Simulation summary

- Rb$_3$Ge$_2$Br$_5$Cl$_2$ (space group #139): r2SCAN+rVV10 shifted to the HSE06 gap n$_{⊥c}$ (λ = 589 nm) 2.80, RI at 589 nm (along c) 2.15
- PuTiF6 (space group P-1): r2SCAN+U shifted to the HSE06 gap RI at 589 nm (vibration direction 59° from a) 1.55, RI at 589 nm (vibration direction 31° from a) 1.58, refractive index at 589 nm at 19° to the c axis 1.61
- Rb3InV2O8 (space group P-3m1): r2SCAN shifted to the HSE06 gap n$_{⊥c}$ (λ = 589 nm) 1.86, RI at 589 nm (along c) 1.91
- SrPu$_2$H$_8$ (space group #12): r2SCAN shifted to the HSE06 gap RI at 589 nm (vibration direction 54° from a) 2.45, refractive index n along [010] at λ = 589 nm 2.57, refractive index at 589 nm at 28° to the c axis 2.64
- Mn3In2F8 (space group C2/m): r2SCAN+U+rVV10 shifted to the HSE06 gap refractive index at 589 nm for light polarized almost perpendicular to the bc plane 1.69, refractive index at 589 nm at 7° to the c axis 1.79, refractive index n along [010] at λ = 589 nm 1.82
- C$_8$H$_8$F$_6$N$_2$O$_4$S$_2$ (space group #9): r2SCAN+rVV10 shifted to the HSE06 gap RI at 589 nm (vibration direction 6° from a) 1.58, refractive index n along [010] at λ = 589 nm 1.61, refractive index at 589 nm for light polarized nearly perpendicular to the ab plane 1.65
- AlTe (space group #187): r2SCAN+rVV10 shifted to the HSE06 gap n$_{⊥c}$ (λ = 589 nm) 3.11, RI at 589 nm (along c) 2.92
- Ho$_3$NbO$_7$ (space group #2): r2SCAN shifted to the HSE06 gap refractive index at 589 nm at 27° to the c axis 2.07, RI at 589 nm (vibration direction 39° from a) 2.08, index of refraction at 589 nm along a principal axis tilted 26° from b 2.14
- anhydrous carnotite (KUVO$_6$): r2SCAN shifted to the HSE06 gap refractive index at 589 nm at 30° to the c axis 1.97, refractive index n along [010] at λ = 589 nm 1.99, RI at 589 nm (vibration direction 18° from a) 2.02; vs expt.: refractive index 1.98 (at 589 nm, middle principal value)
- La$_2$Zn$_2$O$_5$ (space group #62): r2SCAN shifted to the HSE06 gap n (E ∥ a, λ = 589 nm) 2.04, refractive index n along [010] at λ = 589 nm 2.08, RI at 589 nm (along c) 2.06
- RbKCdSn (space group #38): r2SCAN shifted to the HSE06 gap n (E ∥ a, λ = 589 nm) 4.38, refractive index n along [010] at λ = 589 nm 2.40, RI at 589 nm (along c) 4.87
- KNa$_3$FeH$_6$ (space group #166): r2SCAN shifted to the HSE06 gap n$_{⊥c}$ (λ = 589 nm) 1.73, RI at 589 nm (along c) 1.72
- Cs$_2$CdI$_3$Br (space group #71): r2SCAN shifted to the HSE06 gap+SOC n (E ∥ a, λ = 589 nm) 1.94, refractive index n along [010] at λ = 589 nm 2.02, RI at 589 nm (along c) 2.03
- MnF$_3$ (space group #150): r2SCAN+U shifted to the HSE06 gap n$_{⊥c}$ (λ = 589 nm) 1.83, RI at 589 nm (along c) 1.92
- C$_8$H$_7$NO$_3$S (space group #11): r2SCAN+rVV10 shifted to the HSE06 gap refractive index n along [010] at λ = 589 nm 1.56, RI at 589 nm (vibration direction 25° from a) 1.90, refractive index at 589 nm at 12° to the c axis 1.92
- BiMnO$_2$Cl (space group #11): r2SCAN+U+rVV10 shifted to the HSE06 gap refractive index at 589 nm for light polarized almost perpendicular to the bc plane 2.10, refractive index n along [010] at λ = 589 nm 2.16, refractive index at 589 nm at 7° to the c axis 2.19
- wurtzite AlAs: r2SCAN shifted to the HSE06 gap n$_{⊥c}$ (λ = 589 nm) 3.08, RI at 589 nm (along c) 3.14; vs expt.: AlAs (zincblende, F-43m): refractive index 3.178 (300 K), refractive index 3.178 (298 K, at band-gap photon energy)
- C$_6$H$_{17}$BClN (space group #4): r2SCAN+rVV10 shifted to the HSE06 gap n (E ∥ a, λ = 589 nm) 1.61, n(589 nm, E ⊥ ab) 1.62, refractive index n along [010] at λ = 589 nm 1.65
- Ca2AlVO5 (space group Cm): r2SCAN+U shifted to the HSE06 gap refractive index n along [010] at λ = 589 nm 1.83, n(589 nm, E ⊥ ab) 1.98, n (E ∥ a, λ = 589 nm) 2.40
- KAcTe$_2$ (space group #166): r2SCAN+rVV10 shifted to the HSE06 gap n$_{⊥c}$ (λ = 589 nm) 2.60, RI at 589 nm (along c) 2.42
- Ag$_2$MgP$_2$S$_6$ (space group #15): r2SCAN+rVV10 shifted to the HSE06 gap n(589 nm, E ⊥ ab) 2.32, refractive index n along [010] at λ = 589 nm 2.67, n (E ∥ a, λ = 589 nm) 2.68
- KHClF (space group Ima2): r2SCAN shifted to the HSE06 gap n (E ∥ a, λ = 589 nm) 1.48, refractive index n along [010] at λ = 589 nm 1.51, RI at 589 nm (along c) 1.53
- KMo$_3$O$_6$(PO$_4$)$_2$ (space group #11): r2SCAN+U shifted to the HSE06 gap refractive index n along [010] at λ = 589 nm 2.00, RI at 589 nm (vibration direction 41° from a) 2.03, refractive index at 589 nm at 20° to the c axis 2.36
- NaAgGaCl5 (space group C2/c): r2SCAN+rVV10 shifted to the HSE06 gap RI at 589 nm (along c) 1.71, refractive index n at 589 nm for polarisation normal to (100) 1.73, refractive index n along [010] at λ = 589 nm 1.77
- Na$_3$HoTm$_2$S$_6$ (space group #12): r2SCAN shifted to the HSE06 gap n(589 nm, E ⊥ ab) 2.21, n (E ∥ a, λ = 589 nm) 2.35, refractive index n along [010] at λ = 589 nm 2.35
- BaZrGe$_3$O$_9$ (space group #188): r2SCAN shifted to the HSE06 gap n$_{⊥c}$ (λ = 589 nm) 1.74, RI at 589 nm (along c) 1.76
- Ag$_6$OF$_4$ (space group #9): r2SCAN shifted to the HSE06 gap RI at 589 nm (vibration direction 37° from a) 2.47, refractive index at 589 nm at 49° to the c axis 2.98, refractive index n along [010] at λ = 589 nm 2.82
- C9H6N2O2S (space group P-1): r2SCAN+rVV10 shifted to the HSE06 gap RI at 589 nm (vibration direction 47° from a) 1.53, refractive index at 589 nm at 42° to the c axis 2.02, refractive index n for 589 nm light polarised in a different direction, also at 47° to [100] 2.59
- NaPbSI (space group R3m): r2SCAN+rVV10 shifted to the HSE06 gap n$_{⊥c}$ (λ = 589 nm) 2.67, RI at 589 nm (along c) 2.61
- MgV6O5F19 (space group P1): r2SCAN+U+rVV10 shifted to the HSE06 gap refractive index at 589 nm at 20° to the c axis 1.81, RI at 589 nm (vibration direction 11° from a) 1.87, index of refraction at 589 nm along a principal axis tilted 5° from b 1.93
- BaBiIO6 (space group P312): r2SCAN shifted to the HSE06 gap+SOC n$_{⊥c}$ (λ = 589 nm) 2.09, RI at 589 nm (along c) 1.92
- KAuTe$_3$ (space group #15): r2SCAN+rVV10 shifted to the HSE06 gap RI at 589 nm (vibration direction 35° from a) 3.34, refractive index n along [010] at λ = 589 nm 3.89, refractive index at 589 nm at 44° to the c axis 5.17